Calculated properties

Q: What does ωB97M-V/SMD//B3LYP-D4 give for the third transition state in the aqueous oxidation of the Si-Ge bond of SiH(GeH3)(OH)-GeH3 (a cluster model of SiGe) by H2O2 (3 further explicit waters, etchant at 1 mol/L, multistep oxidation; at this point: Ge-O forms, Si-Ge breaks, O-O breaks and H transfer)?
A: The Si-Ge Wiberg bond order (bond to the leaving group) is 0.69, the intrinsic atomic orbital charge on the central Si is 0.90 e and the intrinsic atomic orbital charge on the leaving Ge is 0.13 e.

Q: What does r²SCAN+rVV10 give for the band of the antisymmetric N-C stretch of CH3 bonded to N (mixed with the rock of CH3 bonded to N; skeletal bend at HfH bonded to five C, N and O; one mode per cell) at the reacting site after the step O-Hf(C5H5)(NMe2)2* → O-HfH(C5H5)(NMe2)* + MeN=CH2 (earlier: HfCp(NMe2)3 binds at O-H and loses NMe2 as HNMe2) on low-cristobalite SiO₂(101) (single-silanol coverage: 4.9 nm⁻²) (lateral cell size 1.6 nm²) (remark: such values missed their lab check in r2SCAN+rVV10; the product may have lower forms)?
A: The harmonic wavenumber is 1181 cm-1.

Task: estimate the ωB97X-D3(BJ) result for the gas-phase ligand exchange Si(CH3)3(N(CH3)2) + Zn(C2H5)2 → Si(CH2CH3)(CH3)3 + Zn(N(CH3)2)(C2H5).
Answer: reaction entropy at 298 K and 1 bar 6.1 J/(mol K) and zero-point contribution to the reaction enthalpy 0.1 kJ/mol

Q: What does r²SCAN-D4//ωB97X-D3(BJ) give for gaseous Rh(C5Me5)(CO) (name: carbonyl(pentamethylcyclopentadienyl)rhodium) (remark: a ground state's spin is unsure)?
A: The electronic energy of the triplet relative to the singlet is -0.02 eV.